DFT results

## titanium niobium gallium arsenide (TiNbGa2As2) (P4mm)
HSE06 results
E_form: -0.53 eV atom⁻¹

## S1 Sb2 Se1 Te1 (C2/m)
PBEsol+D3(BJ) results
remark: doubtful: it includes the strain energy of another functional's geometry
E_form: -0.23 eV atom⁻¹

## CoPt3 intermetallic (I4/mmm)
LDA results
E_form: -0.02 eV atom⁻¹

## ordered GeS0.4Se0.6 (I4/mmm)
r²SCAN results
E_form: -0.13 eV atom⁻¹

## magnesium lead zinc telluride (MgPbZn4Te6) (P3m1)
LDA+SOC results
remark: doubtful: it includes the strain energy of another functional's geometry
E_form: -0.34 eV atom⁻¹

## magnesium lithium titanium sulfide (MgLi2TiS4) (I-42m)
r2SCAN-L results
E_form: -1.49 eV atom⁻¹

## As3 B5 N1 P1 (Imm2)
r²SCAN results
E_form: -0.05 eV atom⁻¹

## chromium aluminum phosphide (Cr6AlP) (Pm-3)
r²SCAN results
E_form: -0.05 eV atom⁻¹

## Ta3Zr3VBi2 intermetallic (P-62m)
PBEsol results
E_form: -0.09 eV atom⁻¹

## Mn2CuGa intermetallic (F-43m)
PBEsol results
E_form: -0.03 eV atom⁻¹

## potassium silver hydride (KAgH3) (I4/mmm)
PET-OMat-S (machine-learned potential) results
E_form: -0.01 eV atom⁻¹

## HfZrNi8As4 (Cmmm)
PBEsol results
E_form: -0.59 eV atom⁻¹

## YAuO2 (P63/mmc)
MACE-MPA-0 (machine-learned potential) results
E_form: -2.36 eV atom⁻¹

## Ni2RuAl4 intermetallic (R3m)
optB88-vdW results
remark: doubtful: it includes the strain energy of another functional's geometry
E_form: -0.20 eV atom⁻¹

## GdCoPbSi2 (Aem2)
HSE06 results
remark: doubtful: it includes the strain energy of another functional's geometry
E_form: -0.24 eV atom⁻¹

## tin germanide (SnGe11) (C222)
MS-PBEl results
remark: doubtful: it includes the strain energy of another functional's geometry
E_form: 0.02 eV atom⁻¹

## Ge2 Ir1 Li1 O6 (R3)
MS2 results
remark: doubtful: it includes the strain energy of another functional's geometry
E_form: -1.50 eV atom⁻¹

## Ag1 Br2 Cl2 Li1 Tl2 (Pmm2)
r²SCAN results
remark: doubtful: it includes the strain energy of another functional's geometry
E_form: -1.16 eV atom⁻¹

## thortveitite (Sc2Si2O7) (C2/m)
SevenNet-0 (machine-learned potential) results
E_form: -3.21 eV atom⁻¹

## C3 Si3 Sn2 (Amm2)
AM05 results
E_form: 0.73 eV atom⁻¹

## ordered Au2Te0.5Se2.5 (I4/m)
r2SCAN+D3(BJ) results
remark: doubtful: it includes the strain energy of another functional's geometry
E_form: 0.05 eV atom⁻¹

## Ag2Au5 intermetallic (R-3m)
r²SCAN results
E_form: -0.04 eV atom⁻¹

## potassium magnesium arsenide (KMg4As3) (R-3m)
MS2 results
E_form: -0.69 eV atom⁻¹

## tantalum nickel germanide (TaNiGe) (P4/nmm)
r2SCAN+rVV10 results
remark: doubtful: it includes the strain energy of another functional's geometry
E_form: -0.40 eV atom⁻¹

## ordered Sn0.25Si0.75Te2 (C2)
PBEsol+D3(BJ) results
remark: doubtful: it includes the strain energy of another functional's geometry
E_form: 0.09 eV atom⁻¹

## gold mercury indium sulfide (AuHg2InS4) (Cm)
PET-MAD-S 1.6 (machine-learned potential) results
E_form: -0.32 eV atom⁻¹

## sodium indium fluoride (Na5InF8) (R-3m)
LDA results
E_form: -3.03 eV atom⁻¹

## TaTiW2Mo2 intermetallic (I4/mmm)
PBEsol results
E_form: -0.13 eV atom⁻¹

## Al8 As4 Bi6 Ga1 In1 (Pm)
OFR2 results
remark: doubtful: it includes the strain energy of another functional's geometry
E_form: -0.13 eV atom⁻¹

## CoPt2Cu2Al intermetallic (Fmm2)
LDA results
remark: doubtful: it includes the strain energy of another functional's geometry
E_form: -0.02 eV atom⁻¹

## Au4Ag2Li3 intermetallic (C2/m)
HSE06 results
E_form: -0.34 eV atom⁻¹

## Cs2TlCl3 (Immm)
r²SCAN results
E_form: -1.86 eV atom⁻¹